Calculated properties

| compound | symmetry | case | method | result |
|---|---|---|---|---|
| trigonal V3FeAl2C2 | P3m1 | (0001)-plane biaxial strain: -1% | r²SCAN | a 2.861 angstrom; cell length c 12.89 angstrom; volumetric mass density 5.210 g/cm³; average nearest-neighbor distance 2.153 angstrom; shortest C–neighbor distance in the first coordination shell 1.957 angstrom; longest center-to-vertex distance in the C coordination polyhedron 2.007 angstrom |
| C20H8Cl4N2 | P21/c | at 2 GPa | r2SCAN+D3(BJ) | a 3.649 angstrom; unit-cell edge length b 11.82 angstrom; cell length c 16.59 angstrom; volumetric mass density 1.956 g/cm³; average nearest-neighbor distance 1.271 angstrom; shortest Cl–neighbor distance in the first coordination shell 1.712 angstrom |